With DFT-HSE06, we obtain for Sr₆TiO₈(100) (#225) (Sr₂TiO₄-terminated, with O beneath, from the bulk band edges) an electron affinity of 0.32 eV. With DFT-r2SCAN, we obtain for the (110) surface of Ru2Ge3 (Pbcn) (ending in Ge over Ge and 2 Ru, from the bulk band edges) an electron affinity of 3.96 eV. Calculations on a (011̄)-oriented surface of barium disulfate (BaS₂O₇) (#2) (O-terminated, with S and 2 O beneath, from the bulk band edges) with DFT-r2SCAN yield an electron affinity of 2.88 eV. Calculations on Mn₃WO₆(011̄2) (#148) (MnO₂-terminated, with Mn beneath, from the bulk band edges) with r2SCAN+U yield an electron affinity of 2.92 eV. With DFT-r2SCAN, we obtain for the (11-24) surface of Ba3(BO3)P (P63/mmc) (ending in O over Ba, from the bulk band edges) (remark: The ionisation energy lies outside the usual range, so it may be wrong) an electron affinity of -0.08 eV. With DFT-HSE06, we obtain for LiSr₂NH₂(001) (#62) (terminated by H (out of LiH), with Li (out of LiH) and Sr beneath, from the bulk band edges) an electron affinity of 2.11 eV. Calculations on C₁₆H₁₄CaN₂O₄(110) (#15) (terminated by half a layer of H, with H beneath, from the bulk band edges) with r2SCAN+rVV10 yield an electron affinity of 2.62 eV. Calculations on a (112̄)-oriented surface of magnesium dimolybdate (MgMo₂O₇) (#14) (terminated by O (out of 3 O), with O (out of MoO₂), half a layer of O, O, MoO (out of MoO₂), MoO, 2 O (out of 3 O) and MgO beneath, from the bulk band edges) with DFT-HSE06 yield an electron affinity of 4.93 eV. Calculations on a (110)-oriented surface of silver aluminium oxide (AgAlO₂) (#33) (AlO-terminated, with O beneath, from the bulk band edges) with DFT-HSE06 yield an electron affinity of 5.12 eV. With r2SCAN+rVV10, we obtain for a (010)-oriented surface of vanadium trifluoride oxide (VOF₃) (#14) (O-terminated, with F and F beneath, from the bulk band edges) an electron affinity of 6.39 eV. With DFT-r2SCAN, we obtain for BaLa₂PtO₅(110) (#127) (La-terminated, with half a layer of Ba₂O₂ and 2 O beneath, from the bulk band edges) (remark: The ionisation energy lies outside the usual range, so it may be wrong) an electron affinity of -1.11 eV. Calculations on the (11-20) surface of Ba3ZnTiWO9 (P63mc) (ending in 2 O over O, from the bulk band edges) with DFT-HSE06 yield an electron affinity of 2.54 eV. With DFT-HSE06, we obtain for FeV₂Se₄(201̄) (#8) (Se-terminated, with Se and V beneath, from the bulk band edges) an electron affinity of 4.67 eV. Calculations on Mg₂CdZn₂Te₅(100) (#119) (Mg₂CdZn₂Te₅-terminated, with Mg₂CdZn₂Te₅ beneath, from the bulk band edges) with DFT-HSE06 yield an electron affinity of 3.55 eV. With DFT-HSE06, we obtain for the (010) surface of CoGeS (P21/c) (ending in GeS over Co, from the bulk band edges) an electron affinity of 4.71 eV. Calculations on monoclinic copper germanium sulphide(111̄) (CuGe-terminated, with 2 S and CuGe beneath, from the bulk band edges) with DFT-HSE06 yield an electron affinity of 3.97 eV. With DFT-r2SCAN, we obtain for LaMnN₂(100) (#59) (LaMnN₂-terminated, with LaMnN₂ beneath, from the bulk band edges) an electron affinity of 2.35 eV. Calculations on the (2-21) surface of Ca4ZrN4 (P-1) (ending in CaN (out of Ca4ZrN4) over Ca3ZrN3 (out of Ca4ZrN4) and Ca4ZrN4, from the bulk band edges) with DFT-HSE06 yield an electron affinity of 1.19 eV. Calculations on the (100) surface of C22H34Co2N2O20 (P-1) (ending in O (out of CO) over half a plane of H, O, CO, half a plane of H, H, C (out of CO) and C, from the bulk band edges) with DFT-HSE06 yield an electron affinity of 3.51 eV. Calculations on a (100)-oriented surface of vlodavetsite (Ca₂Al(SO₄)₂ClF₂·4H₂O) (terminated by 2 H (out of O₂H₂), with O, 2 O (out of O₂H₂) and 2 H beneath, from the bulk band edges) with DFT-HSE06 yield an electron affinity of 1.11 eV. Calculations on the (11-20) surface of DyCo(CN)6 (P63/mmc) (ending in 2 C over 2 N and DyCoC2N2, from the bulk band edges) with DFT-HSE06 (remark: 4f levels left out) yield an electron affinity of 1.49 eV. With DFT-HSE06, we obtain for Sr₂Ti₆O₁₃(100) (#12) (terminated by half a layer of O, with Sr beneath, from the bulk band edges) an electron affinity of 2.22 eV. Calculations on β-gallium sesquioxide(201̄) (#12) (Ga-terminated, with O beneath, from the bulk band edges) with DFT-HSE06 yield an electron affinity of 5.00 eV. Experimentally, Ga2O3 (C2/m) has an electron affinity of 4 eV. Calculations on Be₂SnGeP₄(001) (#82) (terminated by half a layer of P, with BeGe beneath, from the bulk band edges) with DFT-HSE06 yield an electron affinity of 4.31 eV. Calculations on Ruddlesden–Popper NaPrTiO₄(100) (NaPrTiO₄-terminated, with NaPrTiO₄ beneath, from the bulk band edges) with DFT-HSE06 (remark: 4f levels left out) yield an electron affinity of 1.55 eV. With DFT-HSE06, we obtain for the (100) surface of Sc2MoO6 (P42/mnm) (ending in O over 2 O, from the bulk band edges) an electron affinity of 5.41 eV. With DFT-r2SCAN, we obtain for the (11-20) surface of SrGe7P12 (R-3) (ending in half a plane of SrGe over P, from the bulk band edges) an electron affinity of 3.57 eV. Calculations on Dy₄B₄O₁₁F₂(100) (#15) (O-terminated, with Dy beneath, from the bulk band edges) with DFT-r2SCAN (remark: 4f levels left out) yield an electron affinity of 0.61 eV. With DFT-r2SCAN, we obtain for Ag₂InGaS₄(110) (#82) (S-terminated, with AgIn beneath, from the bulk band edges) an electron affinity of 4.80 eV. Calculations on Sr₃Ga₂P₄(110) (#15) (Sr-terminated, with P beneath, from the bulk band edges) with DFT-HSE06 yield an electron affinity of 1.51 eV. With DFT-r2SCAN, we obtain for La₄Ge₃S₁₂(112̄0) (#161) (terminated by S (out of LaS₂), with LaS (out of LaS₂) and GeS beneath, from the bulk band edges) an electron affinity of 4.07 eV. Calculations on the (10-1) surface of UO2(SeO3) (P21/m) (ending in Se (out of O2Se) over 2 O, 2 O (out of O2Se) and O, from the bulk band edges) with DFT-HSE06 yield an electron affinity of 3.94 eV.